Simulation summary

[hybrid DFT (HSE06)] nitrided SiO₂ film on the Si(110) substrate, Si atom (bonded to 2 O at 1.60 to 1.61 Å and 2 N at 1.69 to 1.73 Å; 0.8 Å into the amorphous SiO2 from the interface) in a stack (remark: one small model of the interface): ground-state intrinsic atomic orbital charge q_IAO of Si = 1.67 e